aqueous Si(OSiH3)F2-OSiH3 + H3PO4 reaction (Si–O cleavage, SiO2 cluster model), 6 additional explicit H₂O, etchant at 1 mol L⁻¹, alternative pathway (associative) rather than the lowest found | ωB97M-V/C-PCM//B3LYP-D4 (remark: this method missed its lab check) | ΔG‡(25 °C, largest rise from reactants or any earlier minimum): 88.9 kJ mol⁻¹
diffusion of the pair of substitutional B and a vacancy on Si sites along the (011) twin boundary in MnP-type NiSi | DFT-r2SCAN (remark: not checked against measurements) | E_m along [100]: 1.17 eV | E_m along [01-1]: 1.05 eV | excess migration barrier over bulk for the easiest direction: 0.18 eV | migration barrier in the easiest direction minus the bulk's, plus the segregation energy: -0.26 eV
non-crystalline In-Zn oxide of metal composition In:Zn = 1:3, O atom (neighbours Zn at 1.97 Å (which has 4 O), Zn at 2.11 Å (4 O), In at 2.18 Å (5 O), In at 2.26 Å (6 O); 2.54 Å from the defect) at interstitial H (charge -1; as H on metal; nearest metals Zn at 1.6 Å, In at 1.9 Å, Zn at 2.4 Å, Zn at 3.1 Å and Zn at 3.4 Å) | r²SCAN ΔSCF (remark: not checked against measurements; a learned potential made the glass; usually not the lowest form at this charge; without the cell's charged background, about 0.2 eV higher per unit of positive charge) | O 1s binding energy relative to the average for oxygen in the defect-free film: -0.77 eV
an extra Ru atom in amorphous La2Hf2O7, charge +1, mean over cells | DD-PBE0 on r²SCAN geometries (remark: not checked against measurements; a learned potential made the glass; a lower path may be missing) | activation barrier for moving 10 Å from the ground-state site: 2.28 eV
SrF2 (Fm-3m), cleavage on the (110) plane, fluorite-type structure, with a stepped cut in a cell of 4.09 × 11.58 Å | DFT-r2SCAN (remark: not checked against measurements) | relaxed W_sep (two-surface total, lowest-energy r2SCAN geometry found): 1.182 J/m2
bare AlN(10-10), band of the antisymmetric C-H stretch of CH3 bonded to N (mixed with the C-H stretch of CH3 bonded to N; the 3rd highest in wavenumber of 3 such; 2 modes per cell) at the reacting site after the step Hf(NMe2)4 → Hf(NMe2)3* + NMe2*, 0.9 nm² cell | HSE06-D3(BJ) (remark: the product may have lower forms) | intensity-weighted band centre (harmonic): 2988 1/cm
o-HfO2 (Pca21), Mg-for-Hf substitution (MgHf), M_tot = 0 μ_B at q = 0, M_tot = 1 μ_B at q = -1 | HISS (remark: one charge is never the lowest (negative U); the carrier changes its orbital on the way; one vibration describes it poorly; from an extrapolated curve; such barriers missed their lab check, and real ones can be far lower) | classical electron-capture energy barrier from the crossing of the configuration-coordinate curves, initial charge 0: 0.00 eV | non-radiative electron-capture barrier by Marcus theory, starting from charge state 0: 0.01 eV | Marcus-theory energy barrier to hole capture, initial charge -1: 0.25 eV
adsorbed MoCl4 on Mo(321) with preadsorbed Si at 5.4 atoms/nm², lateral cell area: 1.11 nm² | r²SCAN+rVV10//rev-vdW-DF2 (remark: the same calculation in rev-vdW-DF2 missed its lab check on clean surfaces; it may split as it lands; an adsorbed state may be short-lived) | weakening of adsorption relative to the clean surface (positive if weaker): 2.48 eV
CoSi2 (Fm-3m), random substitution of silicon by sulfur, 2.9 defects per 100 lattice sites, i.e. 4% of the Si sublattice | DFT-PBEsol | RMS atomic displacement from lattice sites: 0.06 Å | peak principal strain w.r.t. the perfect crystal of equal volume, any cell, error up to 2 percentage points: 0.4 %
bare Ge(100) slab with p(2×2) dimer buckling, C atom (bonded to H, 2 C and Zr; one of 5 alike) of intact adsorbed ZrCp(NMe2)3, areal coverage of 0.78 per square nanometer | HSE06 ΔSCF on r²SCAN+rVV10 geometries (remark: not checked against measurements; less sure, as electrons probably drifted into a level that the hole pulls down) | carbon 1s core-level binding-energy shift relative to carbon bonded to H, 2 carbon and Zr in gaseous cyclopentadienyltris(dimethylamino)zirconium: 1.02 eV
hydroxylated β-Ga2O3(010) (5.8 terminal OH/nm², 5.8 bridging OH/nm²), N atom (in C6H18N3Ti; bonded to 2 C and Ti, and to Ga of the surface) of the adsorbed product of the step O-H* + Ti(NMe2)4 → O-Ti(NMe2)3* + HNMe2, areal coverage of 0.73 per square nanometer | r²SCAN on r²SCAN+rVV10 geometries (remark: the product may have lower forms) | Bader charge on N in the ground state: -1.25 e | QTAIM charge of N in the presence of the core hole, including the hole's charge: -1.20 e | change in adsorbate Bader electron population from the ground state to the core-hole state (overestimates electron transfer): 0.26
Σ3 (111)[1-10] symmetric tilt grain-boundary diffusion of the substitutional Mo–vacancy pair, vacancy on Ni sites, in CsCl-type NiAl | DFT-r2SCAN (remark: not checked against measurements; a lower path may exist) | E_m along [1-10]: 2.85 eV | E_m along [11-2]: 2.85 eV | excess migration barrier over bulk for the easiest direction: 0.10 eV | migration barrier in the easiest direction minus the bulk's, plus the segregation energy: -0.50 eV
non-crystalline In-Zn oxide of metal composition In:Zn = 1:2, O atom (neighbours Zn at 1.96 Å (which has 5 O), Zn at 1.97 Å (4 O), In at 2.13 Å (6 O), In at 2.25 Å (6 O)), defect-free, melt-quenched sample 5 | DFT-r2SCAN (remark: not checked against measurements; a learned potential made the glass) | initial-state ΔBE(O 1s) vs. the O mean in the defect-free film: -0.57 eV
amorphous oxide with a metal composition of In:Ga:Zn = 1:3:2, Ga atom (bonded to 4 O; 2.36 Å from the defect) at an O vacancy (charge +2; the missing O was bonded to 3 Ga; nearest metals Ga at 1.9 Å, Ga at 2.1 Å, Ga at 2.4 Å, Ga at 3.3 Å and Ga at 3.3 Å) | DFT-r2SCAN (remark: not checked against measurements; a learned potential made the glass; includes a lasting rearrangement of the glass; without the cell's charged background, about 0.2 eV higher per unit of positive charge; with the core hole its sign may differ) | initial-state ΔBE(Ga 1s) vs. the Ga mean in the defect-free film: 0.26 eV | initial-state Ga 1s core-level binding energy shift relative to the same atom in the defect-free structure: -0.29 eV
Hf(NH)F3* dissociation to Hf(NH)F2* + F* on the HfN(100) surface exposing both Hf and N | rev-vdW-DF2 (remark: this method missed its lab check) | forward activation barrier from the adsorbed reactant: 1.38 eV
Mo3Si (Pm-3n), vacancy-mediated Ru diffusion, on the Mo sublattice, in a pair with one Mo vacancy | PBEsol on r²SCAN geometries (remark: not checked against measurements; an upper bound; activation energies built on it missed their lab check) | E_m along [010]: 3.00 eV | E_m (3D), upper bound: 3.02 eV | peak energy of the highest impurity–vacancy exchange step, measured from the most strongly bound impurity–vacancy pair: 2.41 eV
Si22C22O33H66 model of organosilicate glass (SiCOH) with a methyl-to-silicon ratio of 1, reaction Si-CH3 + CH3OH → Si-OCH3 + CH4 of one molecule with one Si-CH3 bond, minimum encountered when sampling such bonds | PBE0-D3(BJ) on r²SCAN+rVV10 geometries (remark: barely checked against measurements; the glass is a bond-switching model; probably about 0.2 eV too low, to judge by coupled cluster on molecules) | TS energy (relative to the isolated molecule and bare glass): 1.55 eV
amorphous InGaZnO4 capped with amorphous SiO2, Ga atom (bonded to 5 O at 1.80 to 2.19 Å; 4.1 Å from the defect's centre; 0.9 Å into the amorphous InGaZnO4 from the interface) at C on O's site with added H (charge +7; 4.5 Å into the amorphous InGaZnO4 from the interface) in a stack | r²SCAN ΔSCF on HSE06 geometries (remark: atoms' shifts narrowly missed their lab check; one small model of the interface; includes a wider rearrangement of the stack; an unsure alignment; atoms move off their sites) | Ga 2p core-level shift (CLS) referenced to the same atom in the defect-free cell: 1.46 eV
non-crystalline In-Zn oxide of metal composition In:Zn = 1:1, In atom (with a share of the trapped electrons; neighbours O at 2.11, 2.11 and 2.18 Å; nearest metal Zn at 2.90 Å; 1.37 Å from the defect) at an O vacancy (charge 0; the missing O was bonded to 2 In and 2 Zn; nearest metals In at 1.4 Å, Zn at 1.7 Å, In at 2.6 Å, Zn at 2.7 Å and Zn at 3.0 Å) | LAK on r²SCAN geometries (remark: such values missed their lab check, which had only other elements; a learned potential made the glass; it may ionize in a larger cell) | quadrupole coupling constant C_Q of ¹¹⁵In: 388 MHz | asymmetry parameter η of the electric field gradient tensor: 0.21
GeH4 on GaN(0001) where each top Ga atom carries either NH2 (three in four) or NH3 (one in four), undissociated, 0.95 molecules/nm² | ωB97M-V//r²SCAN+rVV10 (remark: not checked against measurements; the slab has an unscreened polarization field) | electronic adsorption energy ΔE_ads, exothermic negative: -0.24 eV
a shorted capacitor of polar (Pca21) Hf0.5Zr0.5O2 (001) between N-ended TiN(111) electrodes, 8 cation planes thick, ordered alloy, rock-salt TiN strained to fit the film, abrupt single-domain model, polarization counted from cubic fluorite, with 1 O removed for each outermost cation at its top interface, at the top electrode | LDA on r²SCAN+rVV10 geometries (remark: the same calculation in r2SCAN+rVV10 missed its lab check; an electrode reconstructed; includes any change in the interface's bonding) | Δφ_Bn on switching P from pointing toward the electrode to pointing away from it: 1.51 eV
amorphous oxide with a metal composition of In:Ga:Zn = 1:4:1, O atom (bonded to 1 Ga and 2 Zn at 1.82 to 2.03 Å), defect-free, melt-quenched sample 5 | HSE06 on r²SCAN geometries (remark: such values missed their lab check; a learned potential made the glass) | ¹⁷O quadrupolar coupling constant C_Q: 4.83 MHz
α-cristobalite SiO2(101) with 4.9 single silanols per nm², band of the C-O stretch of CO bonded to Ru (the higher in wavenumber of 2 such; one mode per cell) at the reacting site after the step Ru(chd)(CO)3 → Ru(chd)(CO)2* + CO (chd = 1,3-cyclohexadiene), 1.6 nm² cell | r²SCAN+rVV10 (remark: not checked against measurements; the product may have lower forms) | infrared band strength per cell for out-of-plane polarisation: 90 km/mol
AlSb:Cd (F-43m, [Cd] = 1.1×10²¹ cm⁻³, 6.25% of the Al sublattice), neutral dopant repeated periodically, cell clamped at the dopant-free r2SCAN+rVV10 lattice, SO coupling ignored | DFT-r2SCAN (remark: not checked against measurements) | depth of the Fermi level below the VBM: 0.238 eV | conduction band edge energy measured from the Fermi level: 1.638 eV
non-crystalline In-Ga oxide of metal composition In:Ga = 1:2, O atom (bonded to 2 In and 1 Ga; 2.00 Å from the defect) at an O vacancy (charge 0; the missing O was bonded to 2 In and 1 Ga; nearest metals Ga at 1.4 Å, In at 2.1 Å, In at 2.5 Å, Ga at 2.9 Å and Ga at 3.3 Å) | LAK on r²SCAN geometries (remark: such values missed their lab check; a learned potential made the glass) | ¹⁷O quadrupolar coupling constant C_Q: 5.21 MHz
non-polar orthorhombic (Pbcn) HfO2 with N on 1.56% of the anion sites and F on 1.56% of the anion sites, Hf32O62NF periodic cell, no epitaxial constraint, relaxed lattice | r²SCAN+rVV10 | effective coordination number around F: 3.0 | average bond length of F: 2.248 Å
SiC (F-43m), boron on the silicon sublattice at the C-core 90° Shockley partial dislocation, Burgers vector 1/6⟨112⟩, line along ⟨110⟩, glide plane (111), core structure: glide set, with the double-period reconstruction, one defect per 12.3 Å of line | DFT-r2SCAN (remark: this method missed its lab check in Si) | E_b to the dislocation (E_b > 0 attractive), E_F at midgap, q_core = 0, q_bulk = -1: 0.72 eV | binding energy to the dislocation in charge state +1 (positive = attractive): 2.01 eV | binding energy to the dislocation in charge state 0 (positive = attractive): 1.46 eV | binding energy to the dislocation in charge state -1 (positive = attractive): 0.54 eV
alpha-Al2O3, Mg-for-Al substitution neighboring a N-for-O substitution (MgAl–NO), charge +3, C1 symmetry, local vibrational mode: the 2nd highest of 2, an asymmetric O-N-O stretch | PBEsol at r²SCAN's lattice (remark: its lab check passed, but had no case like this) | vibrational frequency in the harmonic approximation: 968 1/cm
Ta(CH3)3Cl2 adsorbed on the Al-terminated Al3Ta(110) surface precovered with 17.2 Al atoms/nm², lateral cell area: 1.4 nm² | r²SCAN+rVV10//rev-vdW-DF2 (remark: the same calculation in rev-vdW-DF2 missed its lab check on clean surfaces) | adsorbate binding energy (negative = attractive): -0.48 eV
adsorbed Al monomer on compressively strained Ru(0001) (1.5%, biaxial) | r²SCAN+rVV10 (remark: the program warned about an electronic state) | nearest Ru neighbor distance in the transition-state geometry of the most favorable hop: 2.39 Å | z_TS − z_top(clean) for the lowest-barrier hop: 1.93 Å | Bader charge at the transition state of the lowest-barrier hop: 1.10 e | absolute value of the Hirshfeld-projected spin moment on the adatom, easiest-hop TS: 0.00 Bohr magnetons
O vacancy with added H and F near the interface of monoclinic HfO2(001) on amorphous SiO2, within monoclinic HfO2, 0.2 Å away from interface no. 1 | DFT-r2SCAN (remark: one site in one model; one charge is only metastable; includes a wider rearrangement of the stack; the same calculation in HSE06 missed its lab check) | (0/-1) charge transition level above the VBM of monoclinic HfO2: 4.69 eV
the reaction H2* + F* → HF* + H* on Al/Rh-terminated RhAl(110) precovered with 9.9 F per nm², 1.01 nm² cell | harmonic transition-state theory on rev-vdW-DF2 (remark: this method missed its lab check on clean surfaces' barriers; the surface itself rearranges; the layer rearranges into a lower form than its reference; the layer has a lower arrangement that the search missed; the barrier may be too high, as the path starts above the reactants' lowest state; the search may have missed a lower arrangement of the layer; may include a further rebuilding of the surface; only an estimate, as no saddle converged) | log10 of the backward rate constant in site⁻¹ s⁻¹ at 300 °C and unit coverages: 6.1